DFT results

VZr₃O (Cmcm); DFT (PBEsol); electronic DOS in a window of about ±0.4 eV centered on the Fermi energy 0.999 states/eV per atom; degree of spin polarisation around EF -5.08 %; maximum spin magnetic moment on a single atom 1.148 μB
SrBaGe₃ (C2/c); DFT (PBEsol); electronic DOS in a window of about ±0.4 eV centered on the Fermi energy 0.501 states/eV per atom
Sn₃Au₈Ca₃ (P1̄), Au_Sn (q = 0) defect (8-fold site), 28-atom simulation cell; DFT-LDA; electronic DOS in a window of about ±0.4 eV centered on the Fermi energy 0.379 states/eV per atom
Sr4GaBi (C2/c); r2SCAN meta-GGA; electronic DOS in a window of about ±0.4 eV centered on the Fermi energy 0.645 states/eV per atom
titanium monosulphide (TiS) (P6₃/mmc), Se_S defect, doped with 12.5% selenium; DFT (PBEsol); electronic DOS in a window of about ±0.4 eV centered on the Fermi energy 0.568 states/eV per atom
Cu₅Pt₂Rh (I4/mmm); r2SCAN+rVV10; electronic DOS in a window of about ±0.4 eV centered on the Fermi energy 0.777 states/eV per atom
GaZnTi (P6₃/mmc), Cd_Zn defect, doped with 16.7% cadmium; DFT (PBEsol) (remark: doubtful: the average over energy may be far from the value at the Fermi level itself, and can even change the other way); electronic DOS in a window of about ±0.4 eV centered on the Fermi energy 0.495 states/eV per atom
InPd₂Sr₅ (Fmmm), La_Sr defect (3-fold site), 1/20 substitution; HSE06 hybrid DFT; electronic DOS in a window of about ±0.4 eV centered on the Fermi energy 0.456 states/eV per atom
Nb3WCr8 (P3m1); r2SCAN+rVV10; electronic DOS in a window of about ±0.4 eV centered on the Fermi energy 1.106 states/eV per atom
Ti₂ZrHfN₄ (R3̄m), V_N (q = 0) defect (next to 3 Ti and 3 Zr), 32-atom simulation cell; HSEsol; electronic DOS in a window of about ±0.4 eV centered on the Fermi energy 0.322 states/eV per atom
BaMg2Ag4Zn (R-3m), Pt substituting for Ag (13-fold site), 1 in 16; HSE06 hybrid DFT; electronic DOS in a window of about ±0.4 eV centered on the Fermi energy 0.359 states/eV per atom
Eu2ZnCu3Ga4 (Cm); HSE06 hybrid DFT; electronic DOS in a window of about ±0.4 eV centered on the Fermi energy 0.427 states/eV per atom; degree of spin polarisation around EF 4.06 %; maximum spin magnetic moment on a single atom 6.940 μB
NiPdGe (P4/nmm), In_Pd defect, doped with 25% indium; r2SCAN meta-GGA; electronic DOS in a window of about ±0.4 eV centered on the Fermi energy 0.464 states/eV per atom
Au2Cu13 (P-1), Ag substituting for Au, 1 in 4; DFT (PBEsol); electronic DOS in a window of about ±0.4 eV centered on the Fermi energy 0.297 states/eV per atom
Hf₃S₄Te₂ (P3m1), Zr_Hf defect (site 2 of 3), 1/12 substitution; r2SCAN+D3(BJ); electronic DOS in a window of about ±0.4 eV centered on the Fermi energy 0.197 states/eV per atom
La5Ni5Cu2 (C2/m); r2SCAN meta-GGA; electronic DOS in a window of about ±0.4 eV centered on the Fermi energy 0.667 states/eV per atom
ScMg₁₅ (P6̄m2), V_Mg (q = 0) defect (site 5 of 5), 48-atom simulation cell; HSE06 hybrid DFT; electronic DOS in a window of about ±0.4 eV centered on the Fermi energy 0.400 states/eV per atom
tantalum disulphide (TaS₂), As_S defect in a sheet, doped with 12.5% arsenic; r2SCAN meta-GGA (remark: doubtful: the cells may differ in a second way, such as a distortion that only some of them made, so their differences needn't come from the stated change); electronic DOS in a window of about ±0.4 eV centered on the Fermi energy 0.576 states/eV per atom
Zn₃Sr₄Ge (Pmm2); HSE06 hybrid DFT; electronic DOS in a window of about ±0.4 eV centered on the Fermi energy 0.581 states/eV per atom
Sn₃RhIr₂Mg₃ (P6̄2m), Rh_Ir (q = 0) defect, 27-atom simulation cell; rev-vdW-DF2; electronic DOS in a window of about ±0.4 eV centered on the Fermi energy 0.452 states/eV per atom
Cu3Sn (I4/mmm), Li substituting for Cu (site 2 of 2), 1 in 24; DFT (PBEsol); electronic DOS in a window of about ±0.4 eV centered on the Fermi energy 0.275 states/eV per atom
In₂ZnSr₂ (C2/m), V_Sr (q = 0) defect (8-fold site), 30-atom simulation cell; HSE06 hybrid DFT; electronic DOS in a window of about ±0.4 eV centered on the Fermi energy 0.549 states/eV per atom
Ti4CoBi2 (C2/c), neutral Co vacancy, 28-atom cell; HISS; electronic DOS in a window of about ±0.4 eV centered on the Fermi energy 0.555 states/eV per atom
TiNb₂C₃ (C2/m), V_C (q = 0) defect (site 1 of 2), 36-atom simulation cell; r2SCAN+SOC; electronic DOS in a window of about ±0.4 eV centered on the Fermi energy 0.298 states/eV per atom
NiIr₃Fe₄ (C2/m), Cu_Fe defect, 1/16 substitution; HSE06 hybrid DFT (remark: not the ground state); electronic DOS in a window of about ±0.4 eV centered on the Fermi energy 0.410 states/eV per atom; degree of spin polarisation around EF -30.61 %; net magnetic moment of the simulation cell (spin only) 59.76 μB; maximum spin magnetic moment on a single atom 3.439 μB
cadmium silicon diarsenide (CdSiAs₂) (P4̄m2), In_Si defect, 1/8 substitution; DFT (PBEsol); electronic DOS in a window of about ±0.4 eV centered on the Fermi energy 0.256 states/eV per atom
HfCuGaAl (Pmmm), In substituting for Ga, 1 in 8; HISS; electronic DOS in a window of about ±0.4 eV centered on the Fermi energy 0.248 states/eV per atom
Hf2Ta3Nb3C8 (C2/m), Ti substituting for Hf, 1 in 4; r2SCAN meta-GGA; electronic DOS in a window of about ±0.4 eV centered on the Fermi energy 0.306 states/eV per atom
BaPt2 (Fd-3m), Cu substituting for Pt, 1 in 16; r2SCAN+rVV10; electronic DOS in a window of about ±0.4 eV centered on the Fermi energy 0.428 states/eV per atom
MoZrSe₃Te (P3m1), S_Se defect (site 3 of 3), 1/12 substitution; rVV10; electronic DOS in a window of about ±0.4 eV centered on the Fermi energy 0.468 states/eV per atom
Fe₂TbSi₂ (I4/mmm), V_Tb (q = 0) defect, 25-atom simulation cell; DFT (PBEsol) (remark: not the ground state); electronic DOS in a window of about ±0.4 eV centered on the Fermi energy 1.655 states/eV per atom; degree of spin polarisation around EF -60.50 %; net magnetic moment of the simulation cell (spin only) 28.3 μB; maximum spin magnetic moment on a single atom 5.953 μB
β-AuTi₃; DFT-LDA; electronic DOS in a window of about ±0.4 eV centered on the Fermi energy 1.128 states/eV per atom